Computed values

Ti4GaSi (space group I422) / HSE06 hybrid DFT / elastic constant C33 305.7 GPa / elastic constant C44 119.5 GPa / Poisson's ratio (Hill average) 0.219 / longitudinal speed of sound in a polycrystal 7.397 km/s / transverse speed of sound in a polycrystal 4.436 km/s / elastic Debye temperature 581.8 K